Calculated properties

Calculations on Bi diffusion by exchange with a vacancy in Al₂Au in Fm3̄m (on Al's site, paired with a vacancy of Al) with RPBE on r²SCAN geometries (remark: not checked against measurements; an upper bound; activation energies built on it missed their lab check) yield an activation energy for migration in three dimensions of 0.91 eV and a highest transition-state energy among the impurity hops, referenced to the ground-state impurity–vacancy complex of 0.69 eV.

With binary-encounter-Bethe (BEB) theory on Hartree-Fock orbitals with an ωB97M-V threshold, we obtain for gaseous SiH2(SMe2) (name: (dimethyl sulfide)dihydridosilicon) (remark: this method missed its lab check) a maximum total electron ionization cross section σ_max of 14.0 Å².

Calculations on C₂H₆* → 2 CH₃* on Si-terminated Mo₅Si₃(110) with RPBE//rev-vdW-DF2 (remark: the reactant is unbound in this method, so this means little) yield an Ea from the adsorbed reactant of 2.50 eV.

Calculations on the ligand-exchange equilibrium [WO(C₆H₄O₂)(C₆H₅O₂)(OH)] + C₆H₆O₂ ⇌ [WO(C₆H₄O₂)(C₆H₅O₂)₂] + H₂O in water (ligand, in any protonation state: catecholate) with LC-ωPBE-D3(BJ)/SMD//B3LYP-D4 with no outer waters (remark: not checked against measurements, and ωB97M-V/SMD's mean absolute error on binding constants is 9.3 log units) yield a logarithm of the equilibrium constant (log_10 K) at 25 °C of -1.2.

Calculations on Ti substituting for Si at the coincidence interface of tetragonal MoSi2(110) with Ti-terminated TiN(111) (most stable site, one solute atom per 0.71 nm², matched at 4:9 surface cells, rotated by 0.1°, TiN strained by 0.9% and 0.6%) with r2SCAN (remark: an idealized interface, with no sites tried inside the TiN) yield a smallest Ti-Si spacing around the Ti solute of 2.62 Å, a smallest Ti-Mo spacing around the Ti solute of 2.63 Å, a nearest Ti neighbour distance from the Ti solute of 2.84 Å, a Bader charge on the Ti solute atom of 1.08 e, a m_Hirshfeld of the Ti solute of 0.00 Bohr magnetons and a titanium solute atomic volume from Voronoi analysis of 14.7 Å^3.

With HSEsol, we obtain for the complex formed by a Mg monovacancy and a Sc-on-Mg substitution in MgO (in its lowest form at each charge) (remark: not checked against measurements) a (1+/0) donor level above the valence band of 0.34 eV, a pressure derivative of the (+1/0) level position above the valence-band maximum of -2 meV/GPa and a ∂(E_CBM − ε(+1/0))/∂P of 66 meV/GPa.

Calculations on a Zn atom (bonded to 4 O; 3.72 Å from the defect) at an O vacancy (charge +2; the missing O was bonded to 4 Zn; nearest metals Zn at 2.2 Å, Zn at 2.6 Å, Zn at 2.8 Å, Ga at 3.1 Å and Zn at 3.3 Å) in amorphous Ga-Zn-O with Ga:Zn = 1:2 with r2SCAN (remark: such values missed their lab check; a learned potential made the glass; includes a lasting rearrangement of the glass) yield an electric quadrupole interaction constant C_Q(⁶⁷Zn) of 15.6 MHz and an asymmetry parameter η of the electric field gradient tensor of 0.38.

Calculations on the etch step (*Ge)GeI3 + I(g) → *Ge• + GeI4(g) (I• breaking the last Ge-Ge back bond) on mono-H-terminated Ge(111), one H per top-layer Ge (1.25 nm² cell) with HSE06-D3(BJ)//r²SCAN+rVV10 (remark: not checked against measurements; without the halogen atom's spin-orbit coupling) yield a reactant adsorption energy before reaction (negative means binding) of -0.63 eV and a ΔE (separated reactants → separated products, best site) of 0.37 eV.

Calculations on C on O's site next to Sc on Hf's site in HfZrO4 in Pc (polar orthorhombic phase, Hf and Zr in alternate (001) planes, charge 0, spin 1/2, on the O site with 2 Hf and 1 Zr at a mean 2.11 Å, about C1 symmetry, nucleus: Sc with 6 O at 2.03 to 2.28 Å and 1 C at 2.26 Å, part of the defect, 2.26 Å from the atom with the most spin) with HSE06 (remark: this charge is never the stable one) yield a ∫(ρ↑ − ρ↓) dV over the atom's Voronoi cell of 0.008 electrons, a s contribution to the site's PAW-sphere spin magnetisation of -0.001 electrons, a p-orbital spin population in the atom's PAW sphere of 0.001 electrons and a d-projected spin magnetization within the atom's PAW sphere of 0.006 electrons.

With harmonic transition-state theory on rev-vdW-DF2, we obtain for ZrCl₄* + AlCl₂* → AlCl₃* + ZrCl₃* over Al-terminated ZrAl₃(110) in the D0_23 structure (remark: this method missed its lab check on barriers; close to its periodic image, so may depend on the cell's size) a lg(kf/s⁻¹) at 200 °C, site-normalised, unit coverages of 6.4, a lg(kf/s⁻¹) at 300 °C, site-normalised, unit coverages of 7.4, a lg(kf/s⁻¹) at 400 °C, site-normalised, unit coverages of 8.2 and a base-10 logarithm of the per-site reverse rate constant in s⁻¹ at 300 °C and unit coverages of 11.4.

With ωB97M-V/SMD//B3LYP-D4, we obtain for W-O bond breaking by HF₂⁻(aq) in WO₃ modeled as a WO₂(OH)-OWO₂OH cluster (4 further explicit waters, etchant at 1 mol/L, a path on which the metal first binds the new group) (remark: this method missed its lab check; the metal has fewer neighbors than in many solids, so may react far more easily than its film; the metal may hold too few waters; ωB97M-V's barriers on metals are below measured ones; forms with a further bridge, which can be much lower, were left out) a Gibbs energy of activation at 25 °C taken as the largest increase from the reactants or any preceding minimum of 56.9 kJ mol⁻¹ and a log₁₀(k_TST/s⁻¹) per bond (25 °C, [etchant] = 1 M) of 2.8.

Calculations on the reaction O(surface) + 2 HF(g) → 2 F(surface) + H2O(g) on fluorinated m-ZrO₂(001) (7.5 bridging F nm⁻²) after exchange of 0.9 O nm⁻² for 2 F apiece (1.07 nm² cell) with RPA@PBEsol//r²SCAN+rVV10 (remark: not checked against measurements; a rebuilt layer, which a real surface needn't reach) yield a mean energy of reaction for building up this coverage from zero of -1.59 eV.